NiSn2 (space group Fmmm) by r²SCAN (remark: doubtful: it includes the strain energy of another functional's geometry) -> E_form -0.03 eV atom⁻¹
NdSH (space group P4/nmm) by SevenNet-0 (machine-learned potential) -> E_form -1.53 eV atom⁻¹
TaNbCo4 (space group P-6m2) by r²SCAN -> average volume per atom 13.0 Å3/atom
Be2Cd3Se2Te3 (space group R3m) by r²SCAN -> average volume per atom 27.7 Å3/atom
RuZr5N5 (space group C2/m), +1.5% uniaxial strain along [100] by r²SCAN -> lattice parameter along the a axis 10.21 Å, unit cell dimension b 4.581 Å, unit cell dimension c 6.406 Å, crystal density 7.363 g/cc, mean nearest-neighbour distance 2.218 Å, distance from ruthenium to the closest atom in its first coordination shell 2.260 Å
ZrTa7C4 (space group Pm) by PET-MAD-S 1.6 (machine-learned potential) (remark: without LO-TO splitting) -> top zone-centre optical mode 651 1/cm
Hg3Cd5S7Se (space group P3m1) by MS2 (remark: doubtful: it includes the strain energy of another functional's geometry) -> E_form -0.46 eV atom⁻¹
3R-silver gallate by MN12-SX -> calculated smallest direct gap 3.665 eV; vs expt.: AgGaO2 (β, cristobalite structure, Pna21): band gap = 2.18 eV
Li2Ta2SeTe3 (space group P3m1) by HSE06 -> calculated smallest direct gap 1.128 eV, orientationally averaged effective hole mass (harmonic average) 0.676 mₑ
Sc2Mn2Ga2C (space group C2/m) by r²SCAN -> average volume per atom 14.4 Å3/atom
HfWO5 (space group Pm) by mBJ -> calculated band gap E_g 2.21 eV
GeSb (germanium antimonide) (space group R3m), in the SiSb lattice by r2SCAN+rVV10 -> mean nearest-neighbour distance 2.532 Å, average nearest-neighbor distance at the 4-coordinate Ge site 2.578 Å